DFT results

monoclinic Ag8SbAs2 (space group C2/m)
functional: PET-MAD-S 1.6 (machine-learned potential)
maximum zone-centre vibrational frequency of the computational cell: 202.1 cm-1

monoclinic Ta4VS8 (space group Cm)
functional: PET-OMat-S (machine-learned potential)
maximum zone-centre vibrational frequency of the computational cell: 409.0 cm-1